Simulation summary

- PbCuSeF (P4/nmm): DD-r2SCANH calculated energy band gap 1.65 eV
- HfZrTiSiSe8 (I-4): hybrid DFT (HSE06) (remark: doubtful) calculated energy band gap 0.75 eV